{"compound": "Mn6RuPtC2", "space_group": "P4/mmm", "method": "DFT-PBE", "remark": "doubtful", "density of states within about 0.2 eV of the Fermi level [states/eV per atom]": 0.647, "spin polarisation near the Fermi level [%]": 6.06, "largest spin moment on one atom [μB]": 2.962}
{"compound": "AlPd3", "space_group": "Pm-3m, No. 221", "method": "DFT (LDA)", "volume [Å³ per atom]": 13.9}